- TaMoFe4 (space group F-43m): r²SCAN largest atomic moment 2.53 μB, magnetisation 1.43 T, size of the spin polarisation at Fermi level 6 %, lead of parallel spins over the best other order 36 meV per magnetic atom